Simulation summary

With PBEsol, on the structure from r²SCAN+rVV10, of the electrons alone, at long wavelengths, we obtain for trigonal Mn6Sb2S9 (P-31m) an index of refraction (GGA-PBEsol) of 4.179 and a PBEsol-calculated refractive-index anisotropy Δn of 0.049.